First-principles data

Compound & Case & Functional & Remark & Initial-state Zn 1s core-level binding energy shift relative to the Zn average in the defect-free film [eV] & Zn 1s binding energy shift without final-state effects, relative to the same atom in the absence of the defect [eV] \\
\hline
InGaZnO$_{4}$ in the amorphous phase & Zn atom (neighbours O at 1.86, 1.88 and 1.91 Å; nearest metal Zn at 2.74 Å; 2.52 Å from the defect) at an O vacancy (charge +2; the missing O was bonded to 1 In, 1 Ga and 2 Zn; nearest metals Zn at 1.9 Å, Ga at 2.1 Å, Zn at 2.5 Å, In at 3.0 Å and Ga at 3.1 Å) & r2SCAN & not checked against measurements; a learned potential made the glass; without the cell's charged background, about 0.2 eV higher per unit of positive charge; with the core hole its sign may differ & 1.31 & 0.85 \\